When a vacancy of N next to a vacancy of Si in β-Si3N4 (P63/m) (on the N site with 3 Si neighbours at a mean 1.73 Å, net spin 1 μB at charge -2 and 0 μB at charge -3) is calculated with HSE06 (remark: one charge is never the lowest (negative U); such energies were too low in their lab check), the vertical transition energy for radiative electron capture, initial charge state -2 is 2.50 eV, the vertical photoionization energy for electron emission from charge state -3 is 4.07 eV, the vertical PL energy, valence band hole captured by the defect at q = -3 is 1.69 eV and the vertical photoionization energy for hole emission from charge state -2 is 3.27 eV. We ran LAK on Au2Ga (Cmc21) (r2SCAN structure, axes a < c < b) and found that its ⟨vF⟩ is 8.93 ×10⁵ m/s. We ran ωB97M-V/SMD//B3LYP-D4 on the first intermediate in the aqueous oxidation of the In-As bond of In(OH)2(H2O)-AsH2 (a cluster model of InAs) by H2O2 (3 further explicit waters, etchant at 1 mol/L, multistep oxidation; at this point: with the bond whole and no new group other than water on the metal after the oxidant has split) and found that its Wiberg bond index (WBI) for the In-As bond to the departing group is 0.66, its intrinsic atomic orbital (IAO) charge on the In center is 1.40 e and its IAO atomic charge on the departing As atom is 0.80 e. We ran LC-ωPBE-D3(BJ)/SMD//B3LYP-D4 on the aqueous oxidation of the Ge-Si bond of GeH3-SiH3 (a cluster model of SiGe) by H2O2 (3 further explicit waters, etchant at 1 mol/L, multistep oxidation) (remark: this method missed its lab check; the change with temperature is unreliable; ωB97M-V's barriers for Ge and SiGe are far above those from measured etch rates) and found that its log10 of the pseudo-first-order Eyring rate constant per bond in s⁻¹ at 80 °C and 1 mol/L etchant is -11.9. We ran r2SCAN-D4/SMD//B3LYP-D4 with no outer waters on the aqueous conversion of [In(C4H4O5)(H2O)3]⁺ (octahedral, singlet, ligand bound by 1 alcohol OH and 2 carboxyl O, protonated at coordinated alcohol O) to [In(C4H4O5)(H2O)4]⁺ (pentagonal bipyramidal, singlet, ligand bound by 1 alcohol OH and 2 carboxyl O, protonated at coordinated alcohol O) (balanced by liquid water; ligand, in any protonation state: L-malate) (remark: not checked against measurements) and found that its Gibbs energy change under standard-state conditions at 25 °C is 7.1 kJ mol⁻¹. We ran rev-vdW-DF2 on the reaction 5 Ta((CH3)3CN)(N(CH3)2)3(g) + 29/2 Si2Cl6(g) → Ta5Si3(s) + 5 CH3C(CH2)CH3(g) + 10 CH3NCH2(g) + 26 SiCl2(g) + 10 HCN(g) + 35 HCl(g) (remark: this method missed its lab check, putting depositions too far uphill) and found that its reaction energy (electronic) is 99.13 eV, its reaction free energy at 200 °C with each gas at 1 bar is 42.53 eV, its reaction free energy at 300 °C with each gas at 1 bar is 32.23 eV and its reaction free energy at 400 °C with each gas at 1 bar is 21.97 eV. We ran PBE0-D3(BJ) on the gas-phase reaction BCl2(OtBu) → BCl(OtBu) + Cl and found that its r(B-Cl), leaving ligand, reactant geometry is 1.768 Å, its total Wiberg-Mayer bond index to the leaving ligand is 1.11, its relaxed force constant of the cleaved bond, before cleavage is 314 N/m, its Bader charge of the leaving ligand in the reactant is -0.71 e and its electronic dissociation energy to frozen fragments is 500 kJ mol⁻¹. We ran ωB97X-D3(BJ) on gaseous AsS2 (name: arsenic disulfide) and found that its charge on the As atom from Hirshfeld population analysis (HPA) is 0.30 e, its Hirshfeld (stockholder) charge of each S atom is -0.15 e, its As Hirshfeld spin population is 0.34 and its Hirshfeld spin density on each sulfur atom is 0.33. We ran r2SCAN+rVV10 on fluorinated wurtzite-phase ZnO(10-10) in a rearranged configuration with surface fluorine, at an adsorbed HF loading of 1.5/nm² (lateral cell area of 1.34 nm²) (remark: a rebuilt layer, which a real surface needn't reach) and found that its number of back bonds broken in the simulation cell is 18. We ran HISS on O_i in a-In2O3 (site optimized at q = 0 to a peroxide unit, with In neighbors 2.22, 2.28 and 2.34 Å from one O and 2.15 and 2.51 Å from the other) (remark: a learned potential made the glass; not checked against measurements, and a related check on crystals missed; a single hole may be bound too weakly; one site in one model) and found that its effective correlation energy U is -0.28 eV. When CH3 on Mo(111) is calculated with r2SCAN+rVV10//rev-vdW-DF2 (remark: the same calculation in rev-vdW-DF2 missed its lab check on binding energies), the harmonic free energy of adsorption at 10 Pa and 200 °C is -1.22 eV, the harmonic free energy of adsorption at 10 Pa and 300 °C is -0.98 eV and the harmonic free energy of adsorption at 10 Pa and 400 °C is -0.74 eV. When substitutional S on the W site at the maximum of the generalized stacking fault energy (GSFE) curve for 1/2[11-1] slip on the (112) plane in W (#229) is calculated with RPBE on r2SCAN geometries (remark: not checked against measurements; a lower structure may be missing), the E_seg at the site nearest the fault plane, negative for binding is -1.678 eV. We ran ωB97M-V/SMD//B3LYP-D4 with no outer waters on the aqueous equilibrium [In(H2O)6]³⁺ + C6H4NO2⁻ ⇌ [In(C6H4NO2)(H2O)4]²⁺ + 2 H2O (ligand, in any protonation state: picolinate) (remark: this method missed its lab check; the method's mean absolute error on like measurements is 8.1 log units) and found that its log stability constant (log₁₀ K) at 25 °C is 17.0 and its standard-state reaction Gibbs free energy (25 °C) is -97.2 kJ mol⁻¹. We ran DD-PBE0 on r2SCAN geometries on an added Na atom in a-Si:H (H content 10 at.%) (q = +1, cell-to-cell mean) (remark: not checked against measurements; a learned potential made the glass; a saddle is unconfirmed) and found that its effective migration barrier over 10 Å, measured from the lowest site is 1.85 eV. When an O atom (bonded to 2 In and 2 Zn; 3.99 Å from the defect) at an O vacancy (charge +2; the missing O was bonded to 3 In; nearest metals In at 2.3 Å, In at 2.6 Å, In at 2.6 Å, Zn at 2.9 Å and In at 2.9 Å) in a-In–Ga–Zn–O with cation ratio In:Ga:Zn = 5:1:3 is calculated with LAK on r2SCAN geometries (remark: such values missed their lab check; a learned potential made the glass), the NQCC C_Q for ¹⁷O is 2.60 MHz. We ran B2GP-PLYP-D3(BJ)//ωB97X-D3(BJ) on the gas-phase dissociative electron attachment e⁻ + TaCl4(NH2) → TaCl3(NH2) + Cl⁻ (remark: not checked against measurements) and found that its thermochemical threshold Eth(0 K) is 0.51 eV. We ran r2SCAN+rVV10 on rescaled rev-vdW-DF2 geometries on a layer of atomic F on the Ru(0001) surface (10.5 F atoms per nm²) (remark: the same calculation in rev-vdW-DF2 missed its lab check on pure metals) and found that its mean adsorption energy per F atom (F taken from gaseous HF minus ½ H2, negative if exothermic) is -0.42 eV. We ran r2SCAN ΔSCF on r2SCAN+rVV10 geometries on a Cl atom (bonded to Nb; Cl-Nb 2.32 Å; one of 2 alike) of gaseous niobium pentachloride (NbCl5) (isolated molecular species) (remark: its lab check passed, but lacked some of these elements) and found that its Cl 2p3/2 core-electron binding energy (CEBE) relative to vacuum after calibration to a single measured line is 205.43 eV, its Cl 2p3/2 binding energy shift relative to Cl bonded to H in gas-phase HCl is -1.96 eV, its initial-state component of the Cl 2p3/2 binding energy shift with respect to Cl bound to H in gaseous HCl is 0.01 eV and its screening term in ΔEB(Cl 2p3/2) relative to H-bound Cl in HCl(g) is -1.97 eV. We ran HSE06 on r2SCAN geometries on an In atom (bonded to 6 O at 2.13 to 2.37 Å) in amorphous In-Zn oxide (In:Zn = 1:1) (defect-free, quenched sample 3) (remark: such values missed their lab check, which had only other elements; a learned potential made the glass) and found that its quadrupole coupling constant C_Q of ¹¹⁵In is 232 MHz. When the gas-phase reaction Ni(CO)3(PEt3) → Ni(CO)3 + PEt3 is calculated with PBE0-D3(BJ), the r(Ni-P), leaving ligand, reactant geometry is 2.204 Å, the total Wiberg-Mayer bond index to the leaving ligand is 0.30, the relaxed force constant of the cleaved bond, before cleavage is 133 N/m, the Bader charge of the leaving ligand in the reactant is 0.25 e and the electronic dissociation energy to frozen fragments is 193 kJ mol⁻¹. When the aqueous GeF3-OGe(OH)3 + HCl reaction (Ge–O cleavage, GeO2 cluster model) (with 3 extra waters treated explicitly, 1 mol L⁻¹ preassembled etchant, via an associative path other than the lowest path identified) is calculated with ωB97M-V/C-PCM//B3LYP-D4 (remark: this method missed its lab check; rough, as a constrained structure stands in for a saddle), the Gibbs free energy of activation ΔG‡ at 25 °C for the greatest climb from the reactants or any previously reached minimum is 29.1 kJ mol⁻¹. We ran LAK on r2SCAN geometries on an O atom (bonded to 2 In, 1 Ga and 1 Zn; 2.67 Å from the defect) at interstitial H (charge -1; as H on metal; nearest metals Zn at 1.7 Å, Zn at 1.8 Å, In at 2.2 Å, Zn at 2.5 Å and In at 3.2 Å) in amorphous form of InGaZnO4 (remark: such values missed their lab check; a learned potential made the glass; usually not the lowest form at this charge) and found that its NQCC C_Q for ¹⁷O is 1.60 MHz. When an O vacancy in amorphous In-Ga-Zn oxide (In:Ga:Zn = 4:2:3) (168-atom sample no. 3) is calculated with DD-PBE0 (remark: a learned potential made the glass; not checked against measurements; corrected for the glass's own relaxation), the defect level +2/0 below EC (positive = below the CBM), with each charge state at its minimum-energy site is 0.01 eV. When tantalum-doped monoclinic HfO2, S.G. P21/c, cation-site fractions 12.5% Ta and 3.12% compensating vacancies (stress-free, Hf27Ta4O64 SQS supercell, one configuration) is calculated with r2SCAN+rVV10, the monoclinic angle β is 99.3 deg and the volume per cation is 33.90 Å^3. We ran PBEsol on r2SCAN geometries on Ti-site Si at a (001) planar stacking fault (SF) in TiSi2 (#70) (shift vector 1/4[110], axes chosen so that b is shortest, a intermediate and c longest) (remark: not checked against measurements; a lower structure may be missing) and found that its E_seg at the site nearest the fault plane, negative for binding is -0.282 eV. When a single Co adatom on Co(0001) with 25% of the surface-layer atoms replaced by Zr is calculated with r2SCAN+rVV10 (remark: this method missed its lab check on metal adatoms; the added element's arrangement is assumed), the adatom adsorption energy, E_ads = E(slab+atom) − E(slab) − E(atom) is -4.402 eV. When the point defect As_Sc in ScAl7N8 (#8) (chemically ordered alloy) is calculated with HSE06 (remark: a further charge may be stable), the highest stable charge q is 2 e and the lowest stable charge state is -2 e. We ran harmonic transition-state theory on optB88-vdW//rev-vdW-DF2 on the surface reaction Al(CH3CH(CH2)CH3)F(ads) → Al(CH3CH(CH2)CH3)(ads) + F(ads) on CoAl(110) with Al/Co termination (remark: the same calculation in rev-vdW-DF2 missed its lab check on barriers) and found that its log10 of the forward rate constant in s⁻¹ at 200 °C is 6.2, its log10 of the forward rate constant in s⁻¹ at 300 °C is 7.3, its log10 of the forward rate constant in s⁻¹ at 400 °C is 8.1 and its log10 of the reverse reaction rate per site in s⁻¹ at unit coverages and 300 °C is 12.2. When an O atom (bonded to 1 In and 3 Zn; 3.03 Å from the defect) at an O vacancy holding one H (charge -1; as H on metal; the missing O was bonded to 3 In; nearest metals In at 2.1 Å, In at 2.1 Å, In at 2.3 Å, In at 3.5 Å and Zn at 3.5 Å) in amorphous In-Zn-O with In:Zn = 1:5 is calculated with HSE06 on r2SCAN geometries (remark: such values missed their lab check; a learned potential made the glass; it may ionize in a larger cell; metals trap two of the electrons, and in HSE06 such forms are almost never as stable as charge +1; the sign means little, as η is near 1), the NQCC C_Q for ¹⁷O is 1.42 MHz. We ran r2SCAN+rVV10//rev-vdW-DF2 on CH3CH2CH2CH adsorbed on N/Ti-terminated TiN(100) (remark: the same calculation in rev-vdW-DF2 missed its lab check) and found that its formation energy (reference species: CH4(g), H2(g)) is 3.74 eV. When the gas-phase reaction CH3CH2OH + Si(OH)3(Si(OH)3) → SiH(OH)3 + Si(OH)3(OCH2CH3) (second reactant: a molecular model of an oxygen vacancy, which is an Si-Si bond; surface modeled: silica) is calculated with transition-state theory with Eckart tunneling on ωB97M-V//ωB97X-D3(BJ) (remark: not checked against measurements), the log10 of the high-pressure-limit rate constant (cm³ molecule⁻¹ s⁻¹) at 100 °C is -29.0, the log10 of the high-pressure-limit rate constant (cm³ molecule⁻¹ s⁻¹) at 200 °C is -26.3, the log10 of the high-pressure-limit rate constant (cm³ molecule⁻¹ s⁻¹) at 300 °C is -24.5 and the log10 of the high-pressure-limit rate constant (cm³ molecule⁻¹ s⁻¹) at 400 °C is -23.2. We ran LDA on r2SCAN+rVV10 geometries on Nb-site Mo at the (11-20) 180° domain boundary in R3c LiNbO3 (Y wall, defect charged +1, at (0.5, 0.5, 0.5) of the rhombohedral cell of the unpolarized parent, 82 Å² of wall for each defect) (remark: not checked against measurements; uncorrected for its images' field, which can attract the wall) and found that its migration barrier for the domain-wall step through the defect, easier direction is 0.140 eV, its Ea for the wall step through the defect, harder direction is 0.142 eV, its maximum cumulative energy rise as the domain wall passes the defect, easier direction is 0.249 eV and its overall activation energy for the domain wall to cross the defect, harder direction is 0.253 eV.